DFT results

crystal & symmetry & system & theory & remark & result \\
\hline
β-trisilicon tetranitride & P6$_3$/m, #176 & N monovacancy (V$_{\mathrm{N}}$), charge 0, spin 1/2, on the N site with 3 Si at a mean 1.73 Å, about Cs symmetry, nucleus: Si with 3 N at 1.75 to 1.77 Å, 2.99 Å from the atom with the most spin & HSE06 & - & net spin on the atom (in its Voronoi cell) 0.102 electrons; net s spin on the atom (in its PAW sphere) 0.008 electrons; net p spin on the atom (in its PAW sphere) 0.019 electrons; net d spin on the atom (in its PAW sphere) 0.012 electrons \\
baddeleyite-type hafnium(IV) oxide & - & Ni substituting for Hf (Ni$_{\mathrm{Hf}}$), charge 0, spin 1, about C1 symmetry, nucleus: Hf with 7 O at 2.03 to 2.21 Å, 4.11 Å from the atom with the most spin & PBEsol on HSE06 geometries & the ground state is unsure; not a gapped ground state in this method & net spin on the atom (in its Voronoi cell) -0.005 electrons \\
diamond cubic Si & Fd-3m & Au on Si's site next to interstitial F, charge -1, spin 1/2, about Cs symmetry, nucleus: Si with 3 Si at 2.31 to 2.33 Å and 1 Au at 2.34 Å, 4.03 Å from the atom with the most spin, mean of 2 alike & DD-PBE0 on HSE06 geometries & sensitive to the k-mesh & net spin on the atom (in its Voronoi cell) 0.059 electrons \\
3C-carborundum & - & Si monovacancy (V$_{\mathrm{Si}}$), 3C polytype, charge -1, spin 3/2, about Td symmetry, nucleus: Si with 4 C at 1.88 to 1.89 Å, 4.65 Å from the atom with the most spin, mean of 12 alike & PBEsol on HSE06 geometries & - & net spin on the atom (in its Voronoi cell) 0.005 electrons \\
quartz (silicon(IV) oxide) & P3$_2$21, #154 & N–Ge defect pair (N$_{\mathrm{O}}$–Ge$_{\mathrm{Si}}$), charge +1, spin 1, about C1 symmetry, nucleus: Si with 3 O at 1.58 Å and 1 N at 1.81 Å, 1.81 Å from the atom with the most spin & DD-PBE0 on HSE06 geometries & - & net spin on the atom (in its Voronoi cell) -0.007 electrons \\